We ran HSE06+D3 on C10H6Tl2F4N4 [C2/m, no. 12] and found that its average distance from the Tl site to its 4 nearest neighbors is 2.117 Å.
We ran HSE12 on Pt6MnCd5 [Immm, no. 71] and found that its calculated bandgap is 0.0 eV.
We ran r2SCAN+rVV10 on Mo2TiS2Se4 [P3m1, no. 156] and found that its density of states N(E) averaged over approximately EF ± 0.2 eV is 0.264 states/eV per atom.
We ran vdW-DF-C09 on FeGe2F6 [P-1, no. 2] (remark: doubtful: the gap is so narrow that the bands may be crossed or inverted) and found that its calculated bandgap is 0.1 eV.